Within r²SCAN, As1 Nb1 O5 in No. 85 is found to have a zero-frequency permittivity ε(0) used in polaron modelling of 13.4 and a mode-averaged longitudinal polar-optical phonon energy of 81 meV.